{"formula": "triclinic Li4H16As3PC4O12", "sg": "P1", "xc": "HSE06+D3", "energy relative to the composition-weighted average of LiH4PCO3 and LiH4AsCO3 in their P21/c forms [meV per atom]": 0.581}